Within r2SCAN with HSE06 band edges, arsenic-site germanium (Ge_As) in cubic ordered In0.25Al0.75As in P-43m (ordered alloy) (remark: such peaks were too low in GaN; this method missed its lab check on levels) is found to have a luminescence peak if a centre of charge 0 captures an electron radiatively of 1.44 eV. Within harmonic transition-state theory on rev-vdW-DF2, the reaction CoCl2* → CoCl* + Cl* on Si-terminated CoSi2(111) precovered with 3.6 N(CH3)2 per nm² (1.12 nm² cell) (remark: this method missed its lab check on clean surfaces' barriers; the layer rearranges into a higher form than its reference, and a lower one may exist) is found to have a 200 °C forward rate constant, log10(k/s⁻¹) of 8.7, a 300 °C forward rate constant, log10(k/s⁻¹) of 9.4, a 400 °C forward rate constant, log10(k/s⁻¹) of 10.0, a common logarithm of the rate constant of the back reaction in s⁻¹ per site, at 300 °C and unit coverages of 3.9 and a base-10 logarithm of the reaction probability per incident gas molecule at 300 °C, if not blocked by the layer of 0.0.